{"compound": "amorphous In-Ga oxide (In:Ga = 3:1)", "system": "O atom (of a hydroxyl; neighbours In at 2.18 Å (which has 6 O), In at 2.20 Å (6 O), In at 2.24 Å (6 O); H at 1.022 Å; 1.02 Å from the defect) at interstitial H (charge +1; as a hydroxyl; nearest metals In at 2.4 Å, In at 2.4 Å, In at 2.8 Å, In at 2.9 Å and In at 2.9 Å)", "method": "r2SCAN with a full core hole", "remark": "such values missed their lab check; a learned potential made the glass", "shift of the onset of the O K-edge absorption (relative to the same atom without the defect) [eV]": 1.31, "shift of the centroid of the O K-edge absorption (relative to the same atom without the defect) [eV]": 1.50}
{"compound": "amorphous 2:3:1 indium-gallium-zinc oxide", "system": "O atom (of a hydroxyl; neighbours In at 2.14 Å (which has 5 O), In at 2.37 Å (6 O), In at 2.43 Å (5 O); H at 0.986 Å; 0.99 Å from the defect) at interstitial H (charge +1; as a hydroxyl; nearest metals In at 2.5 Å, In at 2.6 Å, In at 2.8 Å, In at 2.9 Å and Ga at 3.1 Å)", "method": "LAK with a full core hole on r2SCAN geometries", "remark": "such values missed their lab check; a learned potential made the glass", "shift of the onset of the O K-edge absorption (relative to the same atom without the defect) [eV]": 2.21, "shift of the centroid of the O K-edge absorption (relative to the same atom without the defect) [eV]": 1.08}